DFT results

Within DFT (PBEsol), NdCu2GeP (I4mm) is found to have a calculated density of 7.766 g cm⁻³, a nearest-neighbor distance averaged over all atoms of 2.510 Å, a cell parameter a of 4.005 Å, a cell parameter along the c axis of 9.998 Å and a Nd-site bond length averaged over the 16 nearest neighbours of 3.141 Å.
Within HSE06 hybrid DFT, ScTiPbN (P-3m1) is found to have a C33 of 236.6 GPa, a C44 of 64.86 GPa, a Poisson's ratio (Hill) of 0.238, a speed of sound (longitudinal, polycrystalline) of 5.332 km s⁻¹, a transverse wave speed c_T in a polycrystalline solid of 3.128 km s⁻¹ and a Debye temperature derived from elastic moduli of 408.6 K.
Within r2SCAN meta-GGA, ZrNbCoSi2 (I-4m2) is found to have a magnetic moment of 0.42 μB per atom.
TaCoNi2 (Amm2) (-1.5% equibiaxial strain in (001)) was studied in WC, where its computed band gap equals 0.00 eV.
Within DFT (PBEsol), PbBiPO6 (P312) (lattice fixed to that of BaBiPO6) is found to have a computed band gap of 0.99 eV.
As2NbTe3 (P-3m1) was studied in MS2, where its DOS within ~0.4 eV of E_F equals 0.491 states/eV per atom.
GeSiO4 (Cmmm) was studied in r2SCAN meta-GGA (remark: without LO-TO splitting), where its highest phonon wavenumber at q = 0 (without LO–TO splitting) equals 906 cm-1.
Within r2SCAN meta-GGA, CdHg3Zn3Te7 (R3m) (-1.2% equibiaxial strain in (0001)) is found to have a computed E_g^dir of 0.307 eV.
Within rev-vdW-DF2, Sn4SiS4Se6 (P3m1) (remark: doubtful: the gap is so narrow that the bands may be inverted) is found to have a CBM effective mass of 0.49 m_0.
Within DFT (PBEsol), Ge-III (+1% (001) biaxial strain, out-of-plane dimension fixed) (remark: doubtful: the gap is so narrow that the bands may be inverted) is found to have a CBM effective mass of 0.06 m_0. As measured, unstrained Ge (Fd-3m) has an electron mass of 0.082 m_e (light electrons (smaller of two masses)).
ZrFe5B2 (Immm) (nonmagnetic calculation) was studied in HISS, where its DOS within ~0.2 eV of E_F equals 0.236 states/eV per atom.
Within DFT (PBEsol), Gd4SnPTe2 (Imma) (C2/m chemical order, 62% hetero-pairs) is found to have a Poisson's ratio (Hill) of 0.252, a speed of sound (longitudinal, polycrystalline) of 3.829 km s⁻¹, a transverse wave speed c_T in a polycrystalline solid of 2.205 km s⁻¹ and a Debye temperature derived from elastic moduli of 240.9 K.
Within HISS+SOC, YFeIrSi2 (I-4m2) (-1% equibiaxial strain in (001)) is found to have a V/N of 15.2 Å³ per atom.
Within DFT (PBEsol), Cu4HfGeO8 (C2/m) is found to have a V/N of 10.7 Å³ per atom.
CaSiCl6 (R-3) was studied in r2SCAN meta-GGA, where its CBM effective mass equals 1.79 m_0.
Within vdW-DF-cx, SnH3BrClF (Pnma) is found to have a harmonic average of the effective mass of holes over crystal directions of 3.344 m_0.